Computed values

Formula, Symmetry, System, measured, Theory, Result
ordered Cd0.5Hg0.5S0.5Se0.5, #156, -, -, r2SCAN, lattice constant a 4.269 Å; lattice constant c 6.976 Å; density 6.396 g/cm³; mean distance to the nearest neighbour 2.593 Å; shortest distance from S to its first shell of neighbours 2.571 Å; longest distance from S to its first shell of neighbours 2.575 Å
ZnSnGePAs, P1, +1% biaxial strain in the (001) plane, -, r2SCAN, lattice constant a 3.990 Å; lattice constant b 4.858 Å; lattice constant c 6.241 Å; density 5.403 g/cm³; mean distance to the nearest neighbour 2.459 Å; shortest distance from Sn to its first shell of neighbours 2.584 Å
Ta5VCr2, #139, biaxially strained by +4.5% in the (110) plane, -, r2SCAN, lattice constant a 4.440 Å; lattice constant c 13.50 Å; density 13.28 g/cm³; mean distance to the nearest neighbour 2.747 Å; shortest distance from Ta to its first shell of neighbours 2.708 Å; longest distance from Ta to its first shell of neighbours 3.622 Å
NiAs-type magnesium telluride, #194, biaxially strained by +1.5% in the (0001) plane, unstrained MgTe (phase not stated): density 3.86 g/cm³ (hexagonal), HSE06, lattice constant a 4.259 Å; lattice constant c 6.774 Å; density 4.741 g/cm³; mean distance to the nearest neighbour 2.986 Å; shortest distance from Te to its first shell of neighbours 2.986 Å; longest distance from Te to its first shell of neighbours 2.986 Å